DFT results

- amorphous SiO2 surface with an OH density of 4.1 nm⁻², full inhibitor layer of (tert-butyl)(dimethylamino)dimethylsilane (bound by SiMe2(tBu)(NMe2) + H* → SiC6H15* + C2H7N), 1.45 nm² periodic slab, molecular surface concentration 2.1 nm⁻²: r2SCAN+rVV10 (remark: one patch of a glass that a learned potential made; the slab has a lower form) largest opening diameter after removal of the most weakly bound molecule 5.1 angstrom, van der Waals surface coverage 0.77, maximum opening diameter 5.0 angstrom, average height of each molecule's highest atom above the surface 4.3 angstrom